First-principles data

Pb2SnNbO6 (R3m) | HSE03 | volume per atom 14.7 Å3/atom